Calculated properties

* H6PdRb2 in Fm-3m, Cs-for-Rb substitution, 1 in 8: PBEsol+DMFT maximum PM-phase persistent d-shell moment 0.000 μB, largest instantaneous d-shell moment m_inst 0.836 μB
* CoInNi2Sb in P-6m2: PBEsol+DMFT maximum PM-phase persistent d-shell moment 0.222 μB, largest instantaneous d-shell moment m_inst 1.347 μB, mass enhancement m*/m 1.481
* Na3CrO4 in I-42m, (100) surface, 7.5 Å film: PBEsol+DMFT maximum PM-phase persistent d-shell moment 1.836 μB, largest instantaneous d-shell moment m_inst 2.234 μB
* As3CoMn3Ru2 (0 1 0) surface in Amm2, 5.5 Å film: PBEsol+DMFT maximum PM-phase persistent d-shell moment 3.739 μB, largest instantaneous d-shell moment m_inst 3.850 μB
* spinel nickel orthogermanate, B-for-Ge substitution, 1 in 4: PBEsol+DMFT maximum PM-phase persistent d-shell moment 1.834 μB, largest instantaneous d-shell moment m_inst 1.884 μB
* wurtzite-stannite Cu2MgSe4Si, Ni-for-Cu substitution, 1 in 8: PBEsol+DMFT maximum PM-phase persistent d-shell moment 0.951 μB, largest instantaneous d-shell moment m_inst 1.033 μB
* FFeNaO4S in P-1: PBEsol+DMFT maximum PM-phase persistent d-shell moment 3.882 μB, largest instantaneous d-shell moment m_inst 3.897 μB
* Co2FeSi in Fm-3m: PBEsol+DMFT maximum PM-phase persistent d-shell moment 2.519 μB, largest instantaneous d-shell moment m_inst 2.724 μB
* Fe3Ta2Ti in P4/mmm: PBEsol+DMFT maximum PM-phase persistent d-shell moment 0.804 μB, largest instantaneous d-shell moment m_inst 1.819 μB
* BiO6Pb2Ru (0 0 1) surface in P21/c, 8.3 Å film: PBEsol+DMFT (remark: not the ground state) maximum PM-phase persistent d-shell moment 2.276 μB, largest instantaneous d-shell moment m_inst 2.607 μB
* CCr2Zn in P63/mmc: PBEsol+DMFT maximum PM-phase persistent d-shell moment 0.420 μB, largest instantaneous d-shell moment m_inst 1.993 μB
* FeIn2Se4 (iron diindium tetraselenide) in I-42m: PBEsol+DMFT maximum PM-phase persistent d-shell moment 3.805 μB, largest instantaneous d-shell moment m_inst 3.842 μB
* β-MoGe2 in I4/mmm, (100) surface, 4.9 Å film: PBEsol+DMFT maximum PM-phase persistent d-shell moment 0.095 μB, largest instantaneous d-shell moment m_inst 1.765 μB, mass enhancement m*/m 1.067
* Fe2Co3Pd3 in P-4m2, neutral Co vacancy (next to 2 Co, 4 Fe and 6 Pd), 32-atom cell: PBEsol+DMFT maximum PM-phase persistent d-shell moment 2.825 μB, largest instantaneous d-shell moment m_inst 2.952 μB
* As4CaPd6 in P-6m2: PBEsol+DMFT maximum PM-phase persistent d-shell moment 0.024 μB, largest instantaneous d-shell moment m_inst 0.779 μB
* LaNi4Cu in P-6m2, Mn substituting for Cu, 1 in 6: PBEsol+DMFT maximum PM-phase persistent d-shell moment 3.501 μB, largest instantaneous d-shell moment m_inst 3.660 μB
* Nb4O5 (0 0 1) surface in P42/nmc, 7.2 Å film: PBEsol+DMFT maximum PM-phase persistent d-shell moment 0.069 μB, largest instantaneous d-shell moment m_inst 1.593 μB, mass enhancement m*/m 1.112
* Au4CrPd4 in I4/mmm: PBEsol+DMFT (remark: not the ground state) maximum PM-phase persistent d-shell moment 4.316 μB, largest instantaneous d-shell moment m_inst 4.404 μB
* Co3Fe2Pt4 in C2/m: PBEsol+DMFT maximum PM-phase persistent d-shell moment 2.553 μB, largest instantaneous d-shell moment m_inst 2.796 μB
* S6Se2VW3 in Imm2, P-for-S substitution (next to 3 W), 1 in 12: PBEsol+DMFT maximum PM-phase persistent d-shell moment 0.315 μB, largest instantaneous d-shell moment m_inst 1.809 μB
* Al6CuRu7 in P4/mmm, Cd-for-Al substitution (site 1 of 3), 16.7% Cd: PBEsol+DMFT maximum PM-phase persistent d-shell moment 0.309 μB, largest instantaneous d-shell moment m_inst 1.526 μB
* AgNiTe2 in R-3m: PBEsol+DMFT maximum PM-phase persistent d-shell moment 0.157 μB, largest instantaneous d-shell moment m_inst 1.014 μB
* Ir2RhVY2 in C2/m: PBEsol+DMFT maximum PM-phase persistent d-shell moment 0.258 μB, largest instantaneous d-shell moment m_inst 1.867 μB, mass enhancement m*/m 1.156
* MnNa2O4Sn in P2/m, neutral vacancy on the Mn sublattice, 32-atom cell: PBEsol+DMFT maximum PM-phase persistent d-shell moment 4.814 μB, largest instantaneous d-shell moment m_inst 4.832 μB
* Ni4S (0 0 1) surface in P-421c, 5.0 Å film: PBEsol+DMFT maximum PM-phase persistent d-shell moment 0.535 μB, largest instantaneous d-shell moment m_inst 1.048 μB, mass enhancement m*/m 2.901
* GaLa3MnS7 in P63, As-for-S substitution (site 1 of 3), 1 in 14: PBEsol+DMFT (remark: not the ground state) maximum PM-phase persistent d-shell moment 4.608 μB, largest instantaneous d-shell moment m_inst 4.652 μB
* MnCo2Ga3 in P4/mmm: PBEsol+DMFT maximum PM-phase persistent d-shell moment 2.365 μB, largest instantaneous d-shell moment m_inst 2.849 μB
* CN4VZr4 in I4mm: PBEsol+DMFT maximum PM-phase persistent d-shell moment 2.251 μB, largest instantaneous d-shell moment m_inst 2.601 μB
* NiO4V (1 1 0) surface in C2/m, 10.5 Å film: PBEsol+DMFT maximum PM-phase persistent d-shell moment 1.531 μB, largest instantaneous d-shell moment m_inst 1.692 μB
* FeMn4Ta5 in P4/mmm: PBEsol+DMFT maximum PM-phase persistent d-shell moment 0.600 μB, largest instantaneous d-shell moment m_inst 1.773 μB, mass enhancement m*/m 1.500
* FeNi (0 0 1) surface in I41/amd, 12.4 Å film: PBEsol+DMFT maximum PM-phase persistent d-shell moment 2.773 μB, largest instantaneous d-shell moment m_inst 2.904 μB
* CO4Ti8 in P-4m2: PBEsol+DMFT maximum PM-phase persistent d-shell moment 0.181 μB, largest instantaneous d-shell moment m_inst 1.615 μB